Calculated properties

compound & space group & system & functional & remark & result \\
\hline
Ga-Zn-O in the amorphous phase (Ga:Zn at. ratio 1:5) & - & O atom (bonded to 1 Ga and 3 Zn; 3.11 Å from the defect) at interstitial H (charge -1; as a hydroxyl; nearest metals Zn at 2.4 Å, Zn at 2.5 Å, Zn at 2.5 Å, Zn at 2.8 Å and Zn at 3.1 Å) & LAK on r2SCAN geometries & such values missed their lab check; a learned potential made the glass; it may ionize in a larger cell; metals trap two of the electrons, and in HSE06 such forms are almost never as stable as charge +1; the sign means little, as η is near 1 & ¹⁷O NMR quadrupolar coupling parameter C_Q 1.62 MHz \\
zinc-blende CdTe & F-43m & Ag on Cd's site next to Cl on Te's site, charge 0, C3v symmetry, atom: the defect's Cl, with 3 Cd as neighbours & HSE06 at r2SCAN's lattice & - & Einstein frequency along the stiffest axis (all other atoms fixed, 64-site supercell, single k-point) 128 1/cm \\
shorted metal-ferroelectric-metal structure of Pca2_1 Hf0.5Zr0.5O2(001) with Ti-terminated TiN(111) as top and bottom electrodes & - & 8 cation planes thick, ordered alloy, rock-salt TiN strained to fit the film, abrupt single-domain model, polarization counted from cubic fluorite, with Nb in place of all the outermost cations and 1/2 O added for each outermost cation at its top interface, at the bottom electrode & PBEsol with a finer k-mesh on r2SCAN+rVV10 geometries & the same calculation in r2SCAN+rVV10 missed its lab check; includes any change in the interface's bonding & electron barrier change ΔΦn upon polarization switching (away from the electrode minus toward it) 0.55 eV \\
In on Si's site near the interface of SiO2 on Si(001) (model 3) & - & located in Si, interface 1 at a distance of 3.4 Å & r²SCAN & one site in one model; shallow levels aren't counted & stable charge state throughout the Si band gap -1 e \\
hexagonal germania & - & nearest-neighbor Al_{Ge}–V_{O} pair, energetically preferred configuration in each charge state & DD-r2SCAN & not checked against measurements & (+/0) charge transition level above the VBM 4.56 eV; pressure coefficient of the (+1/0) transition level relative to the valence band maximum 87 meV/GPa; shift per unit pressure of the (+1/0) trap depth measured from the conduction band edge, EC − ET -40 meV/GPa \\
w-BeO:Zn with Zn at 25% of cation sites & - & no applied stress, one quasirandom Be36Zn12O48 supercell, single-domain homogeneous reversal by way of the h-BN-type structure & r²SCAN & not checked against measurements & energy barrier to polarisation reversal, ΔEb 245.4 meV per formula unit; energy of the polarization-reversed state with respect to the starting state, for a fixed dopant arrangement 2.6 meV per formula unit \\
SiCl4* → SiCl3* + Cl* on the Ni-terminated (100) surface of δ-Ni2Si (b < a < c setting) with 5.7 CO/nm² preadsorbed & - & A = 1.05 nm² & harmonic transition-state theory on optB88-vdW//rev-vdW-DF2 & the same calculation in rev-vdW-DF2 missed its lab check on clean surfaces' barriers; the layer rearranges into a higher form than its reference, and a lower one may exist; any barrier to entering the layer is left out; may be too fast, as any rise to the separated fragments isn't counted & decadic logarithm of the reactive sticking coefficient at 300 °C in the absence of blocking by the layer -4.2 \\
ZrSiO4 & I41/amd & Al on Si's site next to interstitial H, charge -1, spin 1/2, about C1 symmetry, nucleus: Zr with 8 O at 2.17 to 2.34 Å and 1 H at 2.49 Å, with the most spin & DD-PBE0 on HSE06 geometries & this charge is never the stable one & ∫(ρ↑ − ρ↓) dV over the atom's Voronoi cell 0.722 electrons \\
reaction Rh(hfac)(CO)2(g) + 9/4 N2H4(g) → Rh(s) + CO2(g) + 4 HCN(g) + 2 CO(g) + 1/4 N2(g) + 6 HF(g) & - & hfac: hexafluoroacetylacetonate & ωB97M(2) with measured sublimation enthalpies & the same calculation in ωB97M-V missed its lab check & 298 K reaction enthalpy -0.27 eV \\
interstitial H near the interface of pseudomorphic In0.5Ga0.5P on GaAs(001) & - & 7.1 Å into the GaAs from interface 1, bonded to 1 As + 1 Ga at charge +1, bonded to 1 Ga at charge -1 & HSE06 & one site in one model; a metastable level; this method missed its lab check & vertical charge transition level above the GaAs VBM (charge +1 → 0) 1.48 eV; relaxation energy after the vertical transition from charge +1 to 0 0.24 eV; vertical charge transition level above the GaAs VBM (charge 0 → +1) 0.87 eV; relaxation energy after the vertical transition from charge 0 to +1 0.36 eV; configuration coordinate displacement ΔQ for the +1/0 transition 2.9 amu^½ Å \\
amorphous In-Ga-Zn oxide (In:Ga:Zn = 3:1:1) & - & Ga atom (bonded to 4 O; 3.29 Å from the defect) at an O vacancy (charge +2; the missing O was bonded to 2 In and 1 Ga; nearest metals Ga at 1.7 Å, In at 2.1 Å, In at 2.3 Å, In at 3.2 Å and Ga at 3.3 Å) & r²SCAN & not checked against measurements; a learned potential made the glass; without the cell's charged background, about 0.2 eV higher per unit of positive charge; with the core hole its sign may differ & Ga 1s binding energy shift without final-state effects, relative to the Ga average in the defect-free film 0.51 eV; Ga 1s binding energy shift without final-state effects, relative to the same atom in the absence of the defect -0.07 eV \\
Langmuir–Hinshelwood step cyclo[C(CH2)CCCHCH(O)](a) + O(a) → cyclo[C(CH)CCCHCH(O)](a) + OH(a) over Ir(100) & - & - & r2SCAN+rVV10//rev-vdW-DF2 & the same calculation in rev-vdW-DF2 missed its lab check & ΔE‡ from the separately adsorbed reactants 1.18 eV \\
amorphous In-Ga-Zn oxide (In:Ga:Zn = 2:1:3) & - & O atom (bonded to 1 In and 4 Zn; 3.89 Å from the defect) at an O vacancy (charge 0; the missing O was bonded to 2 In and 2 Zn; nearest metals Zn at 1.4 Å, In at 1.8 Å, Zn at 1.9 Å, In at 2.5 Å and In at 3.5 Å) & r²SCAN & not checked against measurements; a learned potential made the glass; with the core hole its sign may differ & O 1s binding energy shift without final-state effects, relative to the O average in the defect-free film 0.69 eV; O 1s binding energy shift without final-state effects, relative to the same atom in the absence of the defect -0.08 eV \\
bare W(110) & - & I atom (bonded to 3 W of the surface; one of 4 alike) of reacted SiI4 (split into Si (on W) and 4 × I (on W)), coverage 0.88 per nm² & r2SCAN ΔSCF on r2SCAN+rVV10 geometries & not checked against measurements; other products may be lower & ΔBE(I 3d5/2) vs. I bonded to Si in SiI4(g) (adsorbate-free surface work function Φ added) -1.50 eV; I 3d5/2 BE shift, initial-state part (adsorbate-free surface WF added, reference: I bonded to Si in gas-phase SiI4) 1.18 eV; I 3d5/2 BE shift due to final-state effects, referenced to I bound to Si in SiI4 vapor (WF of the adsorbate-free surface added to the BE) -2.68 eV \\
H at an interstitial site in amorphous In-Nb oxide (In:Nb = 5:1 at. ratio) & - & charge: +1, geometry: hydroxyl, O–In: 2.20 Å, O–Nb: 2.20 Å, H to next O: 1.84 Å & r²SCAN & a learned potential made the glass; this method's wavenumbers just missed their lab check & harmonic O-H stretching frequency 3479 1/cm; d_O-H 0.978 Å; Bader charge on H 0.60 e \\
magnesium and tantalum co-doped HfO2, monoclinic P21/c polymorph, 6.25% and 12.5% of cation sites respectively & - & zero external stress, random alloy modelled by one Hf26Ta4Mg2O64 SQS & HSE06 on r2SCAN+rVV10 geometries & not checked against measurements & energy relative to the polar orthorhombic Pca2_1 phase -81.1 meV per formula unit \\
glassy InGaZnO4 & - & O atom (neighbours Ga at 1.84 Å (which has 4 O), Ga at 1.87 Å (3 O), Zn at 1.94 Å (5 O); 3.18 Å from the defect) at an O vacancy holding one H (charge 0; as H on metal; the missing O was bonded to 1 Ga and 3 Zn; nearest metals Zn at 1.7 Å, Zn at 1.9 Å, Ga at 2.1 Å, Zn at 2.2 Å and In at 3.4 Å) & HSE06 on r2SCAN geometries & a learned potential made the glass; it may ionize in a larger cell; this form is never the stable one in HSE06 & s-orbital spin population in the atom's PAW sphere 0.005 electrons; atomic p spin population (PAW sphere) 0.058 electrons \\
Ga-Zn-O in the amorphous phase (Ga:Zn at. ratio 1:2) & - & metal atom (of those within 4 Å) whose 1s level changes most at an O vacancy (charge +2) & LAK on r2SCAN geometries & such values missed their lab check; a learned potential made the glass; some sites include a lasting rearrangement of the glass & ⁷¹Ga nuclear quadrupole coupling constant C_Q (mean absolute value, 6 sites with Ga in that position) 41.4 MHz; min abs(C_Q) of ⁷¹Ga for 6 sites with Ga as that atom 13.4 MHz; maximum magnitude of C_Q(⁷¹Ga) over 6 such Ga sites 66.9 MHz; standard deviation (1σ) of the magnitude of the ⁷¹Ga quadrupolar coupling constant C_Q over 6 sites where that atom is Ga 26.2 MHz; average magnitude of ⁷¹Ga C_Q in GaO_3 environments (3 sites) 65.0 MHz; average magnitude of ⁷¹Ga C_Q in GaO_4 environments (3 sites) 17.7 MHz \\
the gas-phase ligand exchange AlH(CH3)2 + SiCl(CH3)3 → AlH(CH3)Cl + Si(CH3)4 & - & - & ωB97X-D3(BJ) & - & bond length r(Al–C) (reactant 1, reacting bond) 1.95 Å; Al–C Mayer bond order in the first reactant (reacting bond) 1.06; Hirshfeld partial charge on the Al atom of the first reactant 0.55 e; length of the reacting Si–Cl bond in the second reactant 2.08 Å; MBO of the reacting Si–Cl bond in reactant 2 1.09; Hirshfeld atomic charge q(Si) in the second reactant 0.39 e \\
HfO2 & Pca21 & Ta on Hf's site next to interstitial H, charge -1, spin 1/2, about C1 symmetry & PBEsol on HSE06 geometries & the electron may be partly the host's own & net spin magnetization summed over all H sites 0.05 electrons; net spin magnetization summed over all Hf sites 0.12 electrons; net spin magnetization summed over all O sites 0.26 electrons; net spin magnetization summed over all Ta sites 0.57 electrons \\
α-quartz SiO2(10-10) with 7.6 vicinal silanols per nm² & - & etch step (*O)SiF3 + HF(g) + NH3(g) → *OH + NH3(g) + SiF4(g) (HF breaking the last Si-O back bond, with NH3 as the proton's relay; once the site has reacted with 2 HF), 1.31 nm² cell & rev-vdW-DF2//r2SCAN+rVV10 & not checked against measurements; a better way to the gas may need less & desorption energy E_des of both gas-phase products 1.02 eV \\
amorphous multicomponent oxide with In, Ga and Zn cations in a mole ratio of 2:3:1 & - & Ga atom (with a share of the trapped electrons; neighbours O at 1.88, 1.90 and 2.01 Å; nearest metal Ga at 2.64 Å; 1.57 Å from the defect) at an O vacancy (charge 0; the missing O was bonded to 1 In and 2 Ga; nearest metals Ga at 1.6 Å, Ga at 1.6 Å, In at 2.3 Å, Ga at 3.5 Å and Ga at 3.8 Å) & r²SCAN & such values missed their lab check; a learned potential made the glass; the sign means little, as η is near 1 & ⁷¹Ga quadrupole coupling constant (C_Q) 20.6 MHz; quadrupolar asymmetry parameter ηQ 0.99 \\
hydroxylated α-Al2O3(0001), with 15.3 bridging OH per nm² & - & band of the antisymmetric Mo-Cl stretch of Cl bonded to Mo (2 modes per cell) at the reacting site before the step O-MoCl4* + H2O → O-MoCl3(OH)* + HCl (earlier: MoCl5 binds at O-H and loses Cl as HCl), 1.4 nm² cell & r2SCAN+rVV10 & not checked against measurements; less sure, as it couples to atoms that were held & IIR per cell (E ⊥ surface) 1.5 km/mol \\
AlAs:C (F-43m, [C] = 1.4×10²¹ cm⁻³, 6.25% of the As sublattice) & - & periodic neutral impurities, r2SCAN lattice of the undoped host, spin-orbit coupling neglected & LAK on r2SCAN geometries & not checked against measurements & ΔEC on doping, lowest sublevel of the split edge 0.011 eV; spectral weight of the lowest level of the split conduction band edge 66 %; energy shift on doping of the second-lowest component of the split conduction band minimum 0.145 eV; spectral weight of the second-lowest CBM-derived level 27 % \\
RhSi & P213 & B20 structure, in shear on (001) along [110], other stresses relaxed & r²SCAN & - & separation of the neighboring rhodium atoms pulled apart most when sheared to 17.5% strain 3.190 Å; separation of the neighboring rhodium atoms pulled apart most when sheared to 20.1% strain 3.269 Å; separation of the neighboring rhodium atoms pulled apart most when sheared to 21% strain 3.306 Å; separation of the neighboring rhodium atoms pulled apart most when sheared to 21.9% strain 3.355 Å; separation of the neighboring rhodium atoms pulled apart most when sheared to 22.8% strain 3.407 Å; separation of the neighboring rhodium atoms pulled apart most when sheared to 24.5% strain 3.527 Å \\
wurtzite zinc oxide & #186 & Sr_{Zn}, neutral defects at 1e20 cm⁻³ & PBEsol (partly with r2SCAN force constants) + T-matrix and Boltzmann transport & the same calculation in r2SCAN missed its lab check & average inverse relaxation time for phonon-defect scattering at 1.5 THz 33 ns⁻¹; average inverse relaxation time for phonon-defect scattering at 2 THz 110 ns⁻¹; average inverse relaxation time for phonon-defect scattering at 3 THz 46 ns⁻¹; average inverse relaxation time for phonon-defect scattering at 4 THz 24 ns⁻¹ \\
decomposition of adsorbed Ni(CO)4 to adsorbed Ni(CO)3 and adsorbed CO on Al/Ni-terminated NiAl(110) & - & - & optB88-vdW//rev-vdW-DF2 & the same calculation in rev-vdW-DF2 missed its lab check; no saddle was found on the path & peak energy of the proposed reaction pathway with respect to the adsorbed reactant 0.00 eV; apparent barrier along the proposed path, referenced to the gas-phase reactant -1.66 eV \\
pre-reaction complex of the gas-phase silylation AlCl3 + Si2Cl6 → Al(SiCl3)Cl2 + SiCl4 & - & spin-zero state & ωB97M-V//ωB97X-D3(BJ) & not checked against measurements & enthalpy relative to the separated reactants at 298 K -34.0 kJ/mol \\
gaseous SeMe(NiPr2) & - & name: (diisopropylamido)(methyl)selenium & ωB97X-D3(BJ) & - & central atom–ligand distance d(Se–C) 1.935 Å; Se-N internuclear distance 1.831 Å; C-Se-N bond angle 99 degrees \\
Si-H cleavage in SiH2(NH2)-H + HF2⁻ (aq) (model cluster of hydrogen-rich nitride or polysilazane) & - & 3 extra explicit H2O, [etchant] = 1 M, associative pathway & ωB97M-V/SMD//B3LYP-D4 & this method missed its lab check; the change with temperature is unreliable; probably overstates the barrier, as another protonated group would leave first & largest free energy barrier at 80 °C measured from the reactants or any preceding minimum 67.7 kJ/mol; log10(k_Eyring/s⁻¹) per bond at 80 °C with 1 mol/L etchant 2.9 \\
bare, unpassivated (001) surface of the monoclinic polymorph of ZrO2 & - & C atom (in C5H7O2; bonded to H and 2 C) of reacted acetylacetone (enol) (split into C5H7O2 (on Zr) and H (on O)), coverage 0.93 × 10¹⁴ cm⁻² & HSE06 ΔSCF on r2SCAN+rVV10 geometries & not checked against measurements; the surface is metastable, as it has a lower form; other products may be lower & C 1s core-electron binding energy shift (ΔCEBE) from the C whose bonded neighbours are H and 2 C in gas-phase H(acac) 0.20 eV \\
Hf on Si's site near the interface of monoclinic HfO2(001) on amorphous SiO2 & - & 1.6 Å into the amorphous SiO2 from interface 2, at a site bonded to 4 O, Fermi level at the VBM of monoclinic HfO2, against hcp Hf and Si & HISS & one site in one model; a hybrid's energy for a metal is a doubtful reference; not checked against measurements & defect formation energy in charge state 0 0.07 eV \\